Calculated properties

silicon, Ga on a lattice site next to interstitial Cu, charge 0, atom: Cu with 1 Ga at 2.39 Å and 9 Si at 2.47 to 2.81 Å, part of the defect | PBEsol ΔSCF on r²SCAN geometries (remark: such values missed their lab check, which had only other elements; one k-point can split like atoms by about 0.3 eV) | ΔEB(Cu 2p) relative to Cu_i (q = +1) -0.57 eV
GaP (space group F-43m), slip by 1/6[11-2] on (111), in the glide set | HSE06 on r²SCAN geometries (remark: not checked against measurements) | unstable stacking energy, atoms relaxed only perpendicular to the fault plane 1447 mJ/m² | γ-surface energy at the full slip vector, atoms relaxed only perpendicular to the slip plane 35.1 mJ/m²
amorphous In-Zn mixed oxide with a molar In-to-Zn ratio of 1:2, O atom (bonded to 3 Zn; 3.07 Å from the defect) at interstitial H (charge -1; as a hydroxyl; nearest metals Zn at 2.5 Å, Zn at 2.5 Å, Zn at 2.7 Å, In at 2.9 Å and Zn at 3.1 Å) | DFT-r2SCAN (remark: not checked against measurements; a learned potential made the glass; it may ionize in a larger cell; metals trap two of the electrons, and in HSE06 such forms are almost never as stable as charge +1; includes a lasting rearrangement of the glass; without the cell's charged background, about 0.2 eV higher per unit of positive charge; with the core hole its sign may differ) | ΔEB(O 1s, initial state) with respect to the pristine-film O average -0.31 eV | initial-state O 1s core-level binding energy shift relative to the same atom in the defect-free structure -0.02 eV
bare (110) face of molybdenum, MoOCl4 adsorbed on a full inhibitor layer of 3-hexyne (bound by hexyne → C6H9* + ½ H2; 3.3 per nm²), 10 Pa gas pressure, 1.54 nm² cell | transition-state theory on optB88-vdW//r²SCAN+rVV10 (remark: not checked against measurements; the adsorbed precursor is ionized, so this holds only at about one per cell; with estimated vibrations) | lg θeq for molecular adsorption at 400 °C, with no reactions considered -0.3
amorphous InGaZnO4, Ga atom (bonded to 4 O; 3.57 Å from the defect) at an O vacancy holding one H (charge +1; as H on metal; the missing O was bonded to 3 In and 1 Zn; nearest metals Zn at 1.8 Å, In at 2.1 Å, In at 2.4 Å, In at 2.5 Å and Ga at 3.6 Å) | LAK on r²SCAN geometries (remark: such values missed their lab check; a learned potential made the glass) | ⁷¹Ga C_Q -12.4 MHz
germanium, interstitial F next to interstitial H, using measured cell parameters, net charge 0 | DFT-r2SCAN | average partial charge from Bader analysis of 3 germanium atoms 5.8 Å away from the defect center -0.02 e
HfO2 in the monoclinic P21/c phase with cation-site fractions of 12.5% Al and 6.25% Ti and a compensating O-site vacancy fraction of 3.12%, fully relaxed Hf26Al4Ti2O62 supercell, one special quasi-random structure | DFT-PBEsol | mean strain-clamped static permittivity, electronic plus ionic 18.3 | smallest principal value of εr^S (static) 15.9 | intermediate principal value of the clamped static dielectric tensor 18.7 | largest eigenvalue of the static dielectric tensor at fixed strain 20.3
the aqueous cleavage of the Ge-N bond of Ge(OH)3-NHGeH3 (a cluster model of germanium oxynitride) by HCl, 3 further explicit waters, etchant at 1 mol/L, its parts already together, associative path | r²SCAN-D4/SMD//B3LYP-D4 (remark: this method missed its lab check) | ΔG of the reactant complex vs. separated reactants (25 °C) -29.4 kJ mol⁻¹ | G(TS1) − G(separated reactants) for Ge–Cl formation at 25 °C -19.2 kJ mol⁻¹ | Gibbs free energy of the intermediate (adduct) relative to the separated reactants at 25 °C -29.8 kJ mol⁻¹ | ΔG of TS2 vs. separated reactants (Ge–N cleavage, 25 °C) 9.0 kJ mol⁻¹ | ΔG(separated reactants → product complex) at 25 °C -39.2 kJ mol⁻¹
clean Ge(001)-2×1, reaction 2 P (top layer) → P2(g) + a dimer vacancy (desorption of a group V dimer) at the two atoms of one dimer (bare P and bare P), 2.56 nm² cell | HSE06-D3(BJ)//r²SCAN+rVV10 (remark: not checked against measurements; its electronic state is in doubt) | E_rxn to fully separated products 4.64 eV
N + Y system (two neutral atoms in free space), lowest-energy state found, zero impact parameter, as a function of c.m. collision energy | scalar-relativistic CCSD(T) (remark: not checked against measurements) | classical turning point at 1 eV 1.382 Å | classical turning point at 3 eV 1.327 Å | classical turning point at 10 eV 1.206 Å | classical turning point at 30 eV 1.041 Å | classical turning point at 100 eV 0.832 Å | classical turning point at 300 eV 0.626 Å
amorphous multicomponent oxide with In, Ga and Zn cations in a mole ratio of 1:3:6, Zn atom (neighbours O at 1.97, 2.04 and 2.12 Å; H at 1.58 Å; nearest metal Zn at 2.78 Å; 1.58 Å from the defect) at an O vacancy holding two H (charge 0; as two H on metals; the missing O was bonded to 1 Ga and 3 Zn; nearest metals Ga at 1.9 Å, Zn at 2.0 Å, Zn at 2.0 Å, Zn at 2.3 Å and Ga at 3.4 Å) | DFT-r2SCAN (remark: not checked against measurements; a learned potential made the glass; with the core hole its sign may differ) | ΔEB(Zn 1s, initial state) with respect to the pristine-film Zn average 1.18 eV | initial-state Zn 1s core-level binding energy shift relative to the same atom in the defect-free structure 0.48 eV
Al-doped, O-deficient tetragonal ZrO2 (P42/nmc) with Al on 6.25% of cation sites and compensating vacancies on 1.56% of O sites, lattice-matched to the polar phase's (001) plane under -3% biaxial strain, own minimum-energy orientation, cation disorder from a single Zr30Al2O63 SQS | DFT-r2SCAN (remark: not checked against measurements) | shortest lattice parameter of the pseudocubic cell 4.903 Å | pseudocubic lattice parameter bpc, with apc ≤ bpc ≤ cpc 5.118 Å | longest pseudocubic axis 5.279 Å
the aqueous cleavage of the Si-O bond of Si(OSiH3)(OH)2-OSiH3 (a cluster model of SiO2) by NH3, 3 further explicit waters, etchant at 1 mol/L, associative path | PBE0-D3(BJ)/SMD//B3LYP-D4 (remark: this method missed its lab check) | Gibbs energy of activation at 25 °C taken as the largest increase from the reactants or any preceding minimum 120.3 kJ mol⁻¹ | base-10 logarithm of the per-bond Eyring rate in s⁻¹ at 25 °C and an etchant concentration of 1 mol L⁻¹ -8.3
gaseous RhI3, name: rhodium triiodide | ωB97M-V//ωB97X-D3(BJ) (remark: a ground state's spin is unsure) | cation relaxation energy (E_rearranged − E_neutral geometry) -0.23 eV | energy of the relaxed anion relative to the anion at the neutral geometry -0.99 eV
cubic diamond (carbon), W on a lattice site, defect charge +1, spin moment 1 μB, phonon-electron scattering not included | HSE06 (partly with r²SCAN force constants) + T-matrix and Boltzmann transport (remark: the same calculation in r2SCAN missed its lab check on dopants that give free carriers; leaves out scattering by the defect's spin or reorientation; rough, as its electronic state depends on the k-points; the force constants are rough) | defect concentration giving ΔκL/κL,0 = −10% at 300 K 6.7e+17 per cm³ | defect concentration giving ΔκL/κL,0 = −50% at 300 K 1e+19 per cm³
HfO2(-111) (monoclinic, hydroxylated, terminal OH 2.3/nm², bridging OH 2.3/nm²), band of the skeletal bend at Mo bonded to five C and O (mixed with the skeletal bend at O bonded to C and Hf; skeletal bend at C bonded to Mo and O; the 3rd highest in wavenumber of 3 such; one mode per cell) at the reacting site after the step Mo(CO)6 → Mo(CO)5* + CO, supercell cross-section 1.3 nm² | rev-vdW-DF2 (remark: such values missed their lab check in r2SCAN+rVV10; the product may have lower forms) | harmonic frequency ω 537 cm^-1
polar orthorhombic (Pca21) ZrO2 with Ti on 6.25% of the cation sites, (001) film at +2% biaxial strain, one quasi-random Zr30Ti2O64 cell, uniform polarization reversal with the polar and spacer layers swapping roles | r²SCAN+rVV10 (remark: this method missed its lab check; the path passes a structure below both polar states; probably an upper bound; real films switch at far lower fields) | intrinsic coercive field for forward switching, from the steepest slope of the energy path 29.6 MV/cm | backward intrinsic coercive field (maximum-slope estimate from the switching path) 22.4 MV/cm
InI3 on unpassivated, bare Cu(111), molecular adsorbate, areal density 1.14 nm⁻² | r²SCAN+rVV10 in VASP (remark: this method missed its lab check; partly dissociated, with a bond stretched by over 18%; counts from the monomer, though the vapour can be largely dimers; at best metastable, as a reacted form is lower in r2SCAN+rVV10) | adsorption energy E_ads (negative = exothermic) -3.34 eV
gas-phase dissociative electron attachment e⁻ + SnMe(NH2)2 → Sn(NH2)2⁻ + CH3 | ωB97M-V//ωB97X-D3(BJ) (remark: not checked against measurements) | 0 K thermochemical threshold energy 0.79 eV
scission of surface-bound CNC into surface-bound CN and a carbon adatom on Ni(111) | harmonic transition-state theory on RPBE//rev-vdW-DF2 | lg(k_fwd/s⁻¹) at 200 °C 7.2 | lg(k_fwd/s⁻¹) at 300 °C 8.3 | lg(k_fwd/s⁻¹) at 400 °C 9.1 | common logarithm of the rate constant of the back reaction in s⁻¹ per site, at 300 °C and unit coverages 5.3
amorphous multicomponent oxide with In, Ga and Zn cations in a mole ratio of 4:1:1, In atom (bonded to 6 O; 2.92 Å from the defect) at an O vacancy holding one H (charge -1; as H on metal; the missing O was bonded to 3 In and 1 Zn; nearest metals Ga at 1.7 Å, In at 1.7 Å, In at 2.5 Å, In at 2.9 Å and Zn at 3.2 Å) | LAK on r²SCAN geometries (remark: such values missed their lab check, which had only other elements; a learned potential made the glass; metals trap two of the electrons, and in HSE06 such forms are almost never as stable as charge +1) | ¹¹⁵In NQCC (C_Q) 86 MHz
antipolar Pbca-ZrO2 with 6.25% of the host cations replaced by neodymium and 1.56% of the oxygen sites left vacant to compensate, fully relaxed Zr30Nd2O63 supercell, one special quasi-random structure | DFT-PBEsol (remark: not checked against measurements) | energy above the polar orthorhombic phase (Pca2_1) -5.1 meV per formula unit
MoO2Cl2 adsorbed on bare Ru(0001), coverage 0.99 per nm², intact | RPA@PBEsol//r²SCAN+rVV10 (remark: not checked against measurements; partly dissociated, with a bond stretched by over 18%; at best metastable, as a reacted form is lower in r2SCAN+rVV10) | adsorption energy E_ads (negative = exothermic) -3.19 eV
gaseous Fe(CO)4(NCMe), name: (acetonitrile)tetracarbonyliron | binary-encounter-Bethe (BEB) theory on Hartree-Fock orbitals with an ωB97M-V threshold (remark: not checked against measurements; its ionization threshold is unsure; Hartree-Fock's electronic state may differ from DFT's) | total electron-impact ionization cross section at 8 eV 0.227 Å² | total electron-impact ionization cross section at 10 eV 0.725 Å² | total electron-impact ionization cross section at 12 eV 1.17 Å² | total electron-impact ionization cross section at 15 eV 1.91 Å² | total electron-impact ionization cross section at 20 eV 4.49 Å² | total electron-impact ionization cross section at 30 eV 10.5 Å²